| Crystal | Space group | Case | Functional | Remark | Result |
|---|---|---|---|---|---|
| cesium thallium vanadium selenide Cs2TlVSe4 | I-42m | lead substituting for thallium, 1 in every 4 substituted | HISS | doubtful | calculated largest gap near E_F 1.758 eV |
| LuPb2 | I4/mmm | (101) surface, 10.9 Å film | HLE17 | doubtful | near-Fermi-level density of states (DOS, window half-width ≈ 0.2 eV) 0.753 states/eV per atom |
| yttrium palladium silicide YPd2Si | P6_3/mmc | (10-10) surface, 7.3 Å thick layer | SCAN+rVV10 | - | vacuum work function 3.7 eV |
| vanadium aluminum nitride V2AlN | P6_3/mmc | (11-20) surface, 7.1 Å thick layer | r2SCAN meta-GGA | - | mean NN distance 2.105 Å; film thickness t from the outermost nuclear positions 5.938 Å; min. internuclear distance 1.857 Å |
| thallium palladium mercury chloride Tl2PdHgCl6 | C2/m | (010) surface, 10.2 Å thick layer | rSCAN | - | calculated E_gap 1.7 eV |
| ZrV7C4S4 | Cmc2_1 | widely separated impurity pair | OFR2 | doubtful: it includes the strain energy of another functional's geometry | energy change ΔE on forming the pair from isolated defects -0.044 eV |
| Cs2Cd2SPo2 | C2/m | neutral sulfur self-interstitial, supercell size: 28 atoms, reference: pure elements | HSE06 hybrid DFT | doubtful: it includes the strain energy of another functional's geometry | formation energy E_f 0.6 eV |
| LaAuCu4 intermetallic | F-43m | platinum substituting for gold, 1 in every 4 substituted | r2SCAN meta-GGA | - | near-Fermi-level density of states (DOS, window half-width ≈ 0.4 eV) 0.464 states/eV per atom |
| Sr2HgAsSb | Cmc21 | - | r2SCAN meta-GGA | - | V/N 31 Å^3/atom |
| V7Al | R-3m | - | vdW-DF2 | - | near-Fermi-level density of states (DOS, window half-width ≈ 0.4 eV) 1.360 states/eV per atom |
| yttrium hafnium zirconium carbide Y4HfZrC6 | C2/m | - | PET-MAD-S 1.6 (machine-learned potential) | - | shear sound speed (polycrystalline) 3.582 km s⁻¹; Debye temperature derived from elastic moduli 477.5 K |
| Pt4NiAg intermetallic | P4/mmm | (110) surface, 7.8 Å thick layer | BEEF-vdW | - | near-Fermi-level density of states (DOS, window half-width ≈ 0.2 eV) 1.333 states/eV per atom; spin polarization ratio near the Fermi energy -28.28 %; maximum site-projected spin moment 0.793 Bohr magnetons |
| CrIr intermetallic | P-6m2 | (11-20) surface, 6.6 Å thick layer | GGA-PBEsol | - | surface energy 3.5 J/m2 |
| RhCo2 | Fd-3m | - | optPBE-vdW | - | near-Fermi-level density of states (DOS, window half-width ≈ 0.4 eV) 1.221 states/eV per atom; spin polarization ratio near the Fermi energy -64.95 %; maximum site-projected spin moment 1.819 Bohr magnetons |
| Sc3Cu6Ga5 intermetallic | C2/m | neutral vacancy on the copper sublattice (next to 5 Cu, 4 Ga and 2 Sc), supercell of 28 atoms | GGA-PBEsol | - | near-Fermi-level density of states (DOS, window half-width ≈ 0.4 eV) 0.517 states/eV per atom |
| Ta3Mo intermetallic | P-1 | neutral vacancy on the molybdenum sublattice, 32-atom cell, Ta-rich growth conditions | AM05 | doubtful: it includes the strain energy of another functional's geometry | formation energy E_f 3.9 eV |
| LaYGeSe | R3m | silicon substituting for germanium, 1 in every 7 substituted | HSE06 hybrid DFT | doubtful: it includes the strain energy of another functional's geometry | substitution energy 0.4 eV |
| MgZr2Ti intermetallic | P4/mmm | (110) surface, 6.4 Å thick layer | r2SCAN meta-GGA | - | mean NN distance 2.944 Å; film thickness t from the outermost nuclear positions 4.423 Å; min. internuclear distance 2.806 Å |
| ordered Si0.5Sn0.5(100) surface | Pmna | slab thickness 8.3 Å, H-passivated | SevenNet-l3i5 (machine-learned potential) | - | γ (relative to bulk and molecular H2) 0.418 J/m2 |
| Ti4Ir3 | P63/m | - | GGA-PBEsol | - | bulk modulus B 198 GPa |
| tantalum niobium molybdenum phosphide TaNbMoP3 | Cm | - | GGA-PBEsol | - | lowest zone-center optical phonon frequency (negative if imaginary) 139.6 cm-1 |
| In2Al3P3As2(010) surface | Cm | 4.0 Å thick layer | HISS+SOC | - | electron affinity (EA) 3.4 eV |
| Si | P222_1 | neutral lattice vacancy (site 3 of 7), supercell size: 72 atoms, reference: pure elements | r2SCAN meta-GGA | - | formation energy E_f 3.9 eV |
| GdCd2 intermetallic | P6/mmm | - | GGA-PBEsol | - | net magnetization 2.5 Bohr magnetons per atom |
| zinc gold gallium antimonide Zn2Au10Ga9Sb9 | P31m | two dopants in close proximity | r2SCAN meta-GGA | - | near-Fermi-level density of states (DOS, window half-width ≈ 0.4 eV) 0.344 states/eV per atom |
| CoPd2 intermetallic | Immm | (001) surface, 4.0 Å thick layer | r2SCAN meta-GGA | - | near-Fermi-level density of states (DOS, window half-width ≈ 0.2 eV) 0.734 states/eV per atom; spin polarization ratio near the Fermi energy -57.42 %; maximum site-projected spin moment 2.319 Bohr magnetons |
| Ga7As5Sb2 | P1 | neutral Ga-on-As antisite (site 3 of 5), 28-atom cell, from the pure elements | PET-OMat-S (machine-learned potential) | - | formation energy E_f 1.5 eV |
| chalcopyrite CuGaS2 | I-42d | Ge substituting for Ga, 1 in 8 | HSE06 hybrid DFT | doubtful: it includes the strain energy of another functional's geometry | substitution energy 2.4 eV |
| TiMo2W3PtAl | P1 | - | GGA-PBEsol | - | bulk modulus B 257 GPa |
| magnesium cadmium mercury sulfide MgCd2Hg2S5 | I-4m2 | (100) surface, 8.3 Å thick layer | r2SCAN+D4 | - | ionization energy 6.1 eV |
| La2Rh2Pd | P4/mbm | - | HSE06 hybrid DFT | doubtful: it includes the strain energy of another functional's geometry | formation enthalpy -0.9 eV atom⁻¹ |
| Mg3Y3Rh2Zn intermetallic | P-62m | (10-10) surface, 19.2 Å thick layer | r2SCAN meta-GGA | - | mean NN distance 2.782 Å; film thickness t from the outermost nuclear positions 18.06 Å; min. internuclear distance 2.638 Å |